r2SCAN+rVV10 predicts that In3Ga2AsSb4 (R3m) has a DOS within ~0.2 eV of EF of 0.025 states/eV per atom. r2SCAN+rVV10 predicts that orthorhombic CoNiSi2 (cobalt nickel silicide) (Pmc2_1, orthorhombic) (under biaxial strain of +1% in the (001) plane) has a DOS within ~0.2 eV of EF of 0.312 states/eV per atom.